We ran DFT (r2SCAN) on Pb2Cs2Cl3IBr2 in Pmm2, orthorhombic and found that its electron effective mass is 0.26 m_e.
When H2Se in P42nm is calculated with rev-vdW-DF2, the electron effective mass is 0.28 m_e.
When GaY4N5 in R-3m, rhombohedral is calculated with DFT-PBEsol, the electron effective mass is 0.25 m_e.
When zinc metasilicate (ZnSiO3) in Ibam, orthorhombic ((100) biaxial strain, ε = -2%) is calculated with DFT-PBEsol, the electron effective mass is 0.46 m_e.
We ran optB88-vdW on silicon (Si) in C2/m, monoclinic (remark: doubtful: the gap is so narrow that the bands may be inverted) and found that its electron effective mass is 0.30 m_e. As measured, Si (phase not stated) has an electron mass of 0.19 m_e (smallest effective mass).
When a sheet of NbOBrI (-0.75% biaxial strain in its plane) is calculated with DFT-PBEsol, the electron effective mass is 0.61 m_e.
When α-alane (AlH3) (-2.4% biaxial (0001) strain at constant perpendicular cell length) is calculated with DFT (r2SCAN), the electron effective mass is 0.34 m_e.
When SnHf2Sr3O9 in P-3m1, trigonal ((0001) biaxial strain, ε = -0.8%) is calculated with DFT-PBEsol, the electron effective mass is 0.39 m_e.
When BaCaHf2O6 in Amm2 is calculated with DFT (r2SCAN), the electron effective mass is 0.71 m_e.
When AlSc3N4 in Pm, monoclinic is calculated with DFT (r2SCAN), the electron effective mass is 0.58 m_e.
We ran DFT-PBE on Sc2BiAlO6 in R3 and found that its electron effective mass is 0.84 m_e.
When AlYN2 in P3m1, trigonal ((0001) biaxial strain, ε = -0.8%) is calculated with DFT-PBEsol, the electron effective mass is 0.31 m_e.
When AlGaBN3 in P3m1, trigonal (under 1.5 GPa) is calculated with DFT-PBE, the electron effective mass is 0.37 m_e.
We ran DFT-PBEsol on MoRb4S4 in P-43m, cubic (remark: doubtful: the gap is so narrow that the bands may be inverted) and found that its electron effective mass is 0.87 m_e.
We ran DFT (LDA) on Al3GaMg2O8 in C2/m, monoclinic ((100) biaxial strain, ε = -0.8%) and found that its electron effective mass is 0.33 m_e.
When Ga2AlBN4 in Cm is calculated with vdW-DF-cx, the electron effective mass is 0.31 m_e.
When SbTaCl8 in P2 is calculated with PBE+D3(BJ) (remark: doubtful), the electron effective mass is 2.28 m_e.
We ran GFN1-xTB (tight binding) on TiSi6C7 in R3m, rhombohedral and found that its electron effective mass is 1.67 m_e.
When K2O6IBr in Cm, monoclinic is calculated with DFT-PBEsol, the electron effective mass is 0.46 m_e.
We ran DFT (r2SCAN) on 2H-SiC in P63mc (+1.5% biaxial strain in the (0001) plane, other dimensions held) and found that its electron effective mass is 0.35 m_e. Experiment gives unstrained SiC (alpha, wurtzite, P63mc) an electron mass of 0.6 m_e (300 K).
We ran DFT-PBEsol on Sn2CO6 in C2, monoclinic and found that its electron effective mass is 0.30 m_e.
We ran DFT (r2SCAN) on PbCaZr2O6 in P4/mmm and found that its electron effective mass is 0.65 m_e.
When ScBN2 in Pmma, orthorhombic is calculated with DFT (LDA), the electron effective mass is 0.32 m_e.
We ran DFT-PBE on In3GaSc2N6 in Cm, monoclinic (-3% biaxial (100) strain at constant perpendicular cell length) (remark: doubtful) and found that its electron effective mass is 0.26 m_e.